crystal & symmetry & functional & remark & result \\
\hline
orthorhombic La2CdO4 & Pnma & r2SCAN meta-GGA & - & bulk elastic modulus 98 GPa \\
SrMg2Bi2(10-11) (P-3m1)/Xe(111) (Fm-3m) junction & - & r2SCAN+rVV10 with HSE06 band edges & - & valence band discontinuity ΔEv (positive if higher in the film) 4.81 eV; conduction band discontinuity ΔEc (positive if higher in the film) -1.60 eV \\
film of ScGe2(010) (Cmcm) on LaS(100) (Fm-3m) & - & r2SCAN+rVV10 & - & separation work 1.96 J m-2; smallest cross-interface atomic separation 3.08 Å; contact potential 3.05 eV \\
F-43m CdS(110) on P63/mmc AgAlO2(10-10) & - & r2SCAN+rVV10 & - & separation work 0.633 J m-2; smallest cross-interface atomic separation 2.27 Å; interface dipole potential step ΔV 0.299 eV \\
junction between In0.375Al0.125Ga0.5Sb and Ga0.1875Al0.8125Sb, (001) orientation, at the in-plane lattice constant of In0.1875Ga0.8125Sb & - & HSE06+SOC & - & conduction band discontinuity ΔEc (positive if higher in the second layer) 0.498 eV; valence band discontinuity ΔEv (positive if higher in the first layer) 0.371 eV; calculated bandgap of the first layer 0.519 eV; calculated bandgap of the second layer 1.39 eV \\
V3Hf/ZrO2 & - & r2SCAN with HSE06 band edges & a learned potential made the glass; doubtful & p-type SBH 4.17 eV \\
P-6m2 TaN(10-10) on Fd-3m Co3O4(100) & - & r2SCAN+rVV10 & this method failed a lab check: work of separation & separation work 2.14 J m-2 \\
film of MoSi2(001) (I4/mmm) on BaZrN2(001) (P4/nmm) & - & r2SCAN+rVV10 & this method failed a lab check: work of separation & separation work 0.731 J m-2 \\